First-principles data

compound & symmetry & case & theory & remark & result \\
\hline
4H-SiC & P63mc & Pt on Si's site, 4H polytype, charge +2, on the Si site with 4 C at 1.89 to 1.90 Å, atom: Pt with 4 C at 2.00 to 2.03 Å, part of the defect & HSE06 ΔSCF on r2SCAN geometries & such values missed their lab check, which had only other elements & Pt 4f BE shift referenced to the Pt_i defect with charge 0 2.76 eV \\
Pt(111)/monoclinic HfO2(010)/Pt(111) stack & - & Pt atom (bonded to 1 C at 1.98 Å, 6 Pt at 2.70 to 3.08 Å and 1 Hf at 3.06 Å; bonded to the added C; 0.3 Å outside the electrode's outer plane) at C on O's site (1.3 Å outside the electrode's outer plane) in a stack & LAK ΔSCF on r2SCAN geometries & atoms' shifts narrowly missed their lab check; one small model of the interface; atoms move off their sites & Pt 4f BE shift vs. the same atom without the defect 0.39 eV \\